Computed values

crystal & symmetry & case & theory & computed E$_{gap}$ [eV] \\
\hline
MgZnCd2Se4 & Pc & 2 + 2 superlattice & HSE06@PBE & 1.86 \\